{"formula": "Hf2Nb2CN3", "sg": "#6", "case": "O substitutional on N (site 1 of 3), -0.75% biaxial strain in the (001) plane ({0001} of the parent hexagonal lattice), 16.7% O doping", "xc": "PBEsol", "density of states within about 0.4 eV of the Fermi energy [states/eV per atom]": 0.284}
{"formula": "NbMoSSe3", "sg": "#156", "case": "neutral Se-on-S antisite, 24 atoms per supercell", "xc": "GFN1-xTB (tight binding)", "density of states within about 0.4 eV of the Fermi energy [states/eV per atom]": 0.542}
{"formula": "Pd (palladium)", "sg": "#225", "case": "neutral N in an interstitial position, 27 atoms per supercell", "xc": "vdW-DF-C09", "remark": "doubtful", "density of states within about 0.4 eV of the Fermi energy [states/eV per atom]": 1.356}
{"formula": "ζ′-Au5Sn", "xc": "PBE", "density of states within about 0.4 eV of the Fermi energy [states/eV per atom]": 0.270}
{"formula": "TiHfNbC3", "sg": "#156", "xc": "PBEsol", "density of states within about 0.4 eV of the Fermi energy [states/eV per atom]": 0.258}
{"formula": "ordered Sn0.25Ge0.75", "sg": "#156", "xc": "PBEsol", "density of states within about 0.4 eV of the Fermi energy [states/eV per atom]": 0.116, "max. Γ phonon freq. (computed cell) [cm-1]": 266.6}
{"formula": "vacancy-ordered double perovskite Rb2WCl6", "case": "neutral W vacancy, 36 atoms per supercell", "xc": "PBE", "remark": "doubtful", "density of states within about 0.4 eV of the Fermi energy [states/eV per atom]": 0.526}
{"formula": "TiMo3C2N2", "sg": "#164", "case": "P substitutional on C, doped with 25% phosphorus", "xc": "revTPSS", "density of states within about 0.4 eV of the Fermi energy [states/eV per atom]": 0.360}
{"formula": "Ga6N3P2As", "sg": "P1", "case": "neutral Ga vacancy (site 1 of 6), 24-atom cell", "xc": "PBEsol", "density of states within about 0.4 eV of the Fermi energy [states/eV per atom]": 0.207}
{"formula": "Nb2W3", "sg": "#69", "case": "neutral W vacancy (14-fold site), 35 atoms per supercell", "xc": "PBE", "density of states within about 0.4 eV of the Fermi energy [states/eV per atom]": 0.668}
{"formula": "CsLaSi4", "sg": "#20", "xc": "PBEsol", "density of states within about 0.4 eV of the Fermi energy [states/eV per atom]": 0.330}
{"formula": "TiTaMo2Si8", "sg": "#21", "xc": "r2SCAN", "density of states within about 0.4 eV of the Fermi energy [states/eV per atom]": 0.341}
{"formula": "CuNiAl2", "sg": "#123", "xc": "PBE", "density of states within about 0.4 eV of the Fermi energy [states/eV per atom]": 0.248, "formation energy referenced to the Pm-3m phases of NiAl and CuAl [meV/atom]": -33.38}
{"formula": "Zr2InC MAX phase", "case": "neutral In vacancy, 32 atoms per supercell", "xc": "r2SCAN", "density of states within about 0.4 eV of the Fermi energy [states/eV per atom]": 0.366}
{"formula": "ZnAg3", "sg": "#194", "xc": "PBEsol", "remark": "doubtful", "density of states within about 0.4 eV of the Fermi energy [states/eV per atom]": 0.336}
{"formula": "ordered W0.8Mo0.2N", "sg": "#187", "case": "neutral N vacancy (site 3 of 3), 40 atoms per supercell", "xc": "TPSS", "density of states within about 0.4 eV of the Fermi energy [states/eV per atom]": 0.488}
{"formula": "NbWS2Se2", "sg": "P-6m2", "case": "Ta substituting for Nb, 1 in 4", "xc": "LDA", "density of states within about 0.4 eV of the Fermi energy [states/eV per atom]": 0.391}
{"formula": "ScCu2N2Cl", "sg": "#187", "case": "Sr substitutional on Sc, 1 in every 4 substituted", "xc": "vdW-DF-cx", "density of states within about 0.4 eV of the Fermi energy [states/eV per atom]": 0.784}
{"formula": "L12 PdPt3", "xc": "r2SCAN+rVV10", "remark": "doubtful", "density of states within about 0.4 eV of the Fermi energy [states/eV per atom]": 1.428}
{"formula": "rock-salt HfC", "sg": "Fm-3m", "xc": "PBE", "density of states within about 0.4 eV of the Fermi energy [states/eV per atom]": 0.139}
{"formula": "ZrTi3Si8", "sg": "Cm", "case": "neutral Si-on-Ti antisite (site 1 of 2), 24-atom cell", "xc": "revPBE", "density of states within about 0.4 eV of the Fermi energy [states/eV per atom]": 0.306}
{"formula": "SnReS3Se", "sg": "#156", "case": "Ta substitutional on Sn, 1 in every 4 substituted", "xc": "PBE+D3(BJ)", "density of states within about 0.4 eV of the Fermi energy [states/eV per atom]": 0.466}
{"formula": "YNi2B2C", "sg": "I4/mmm", "case": "Au substituting for Ni, 25% Au", "xc": "PBE+SOC", "density of states within about 0.4 eV of the Fermi energy [states/eV per atom]": 0.458}
{"formula": "C54 titanium disilicide", "sg": "#70", "case": "neutral Si vacancy, 36 atoms per supercell", "xc": "PBE", "density of states within about 0.4 eV of the Fermi energy [states/eV per atom]": 0.448}